Simulation summary

We ran r²SCAN on cleavage through a sheet of interstitial Fe in the (111) plane of Si (Fd-3m) (1.95 Fe per nm² or 1 per 4 primitive cells of the plane, neutral cell, cut between atomic planes 2.36 Å apart, with Fe on the relaxed surface after cleaving) (remark: may depend on the slab's thickness; may be a surface state) and found that its vacuum-referenced binding energy of the highest occupied state of the Fe-bearing face is 4.63 eV.
When cleavage through a sheet of interstitial H in the (10-10) plane of GaN (P63mc) (wurtzite structure, 12.09 H per nm² or 2 per primitive cell of the plane, neutral cell, cut between atomic planes 1.84 Å apart, with Ga and N outermost on both sides, with H on the relaxed surface after cleaving) is calculated with r²SCAN (remark: may be a surface state), the vacuum-referenced binding energy of the highest occupied state of the H-bearing face is 5.72 eV.
We ran r²SCAN on cleavage fracture along a (10-10) sheet of Ni_i defects in AlN (P6$_3$mc) (wurtzite-type, Ni sheet concentration 1.62 nm⁻², i.e. 1 per 4 (1×1) cells of the plane, no net charge, original interplanar gap of 1.79 Å at the cut, each half ending in Al and N, Ni at the surface following cleavage and relaxation) (remark: may depend on the slab's thickness; may be a surface state) and found that its vacuum-referenced binding energy of the highest occupied state of the Ni-bearing face is 4.12 eV.